At the r²SCAN on r²SCAN+rVV10 geometries level, an F atom (in F5Mo; bonded to Mo; F-Mo 1.85 Å) of reacted MoF6 (split into F5Mo (on Hf and O) and F (on Hf)) on fluorinated (001) surface of monoclinic HfO2 with a bridging F coverage of 7.6 nm⁻² (coverage 0.95 × 10¹⁴ cm⁻²) (remark: one of several forms of this termination; the surface is metastable, as it has a lower form; other products may be lower; less sure, as electrons probably drifted into a level that the hole pulls down) shows an atoms-in-molecules (AIM) charge on F with the core vacancy present and its charge counted of 0.06 e and a Bader electrons gained by the adsorbate upon core-hole creation (overestimates the charge transfer) of 0.38.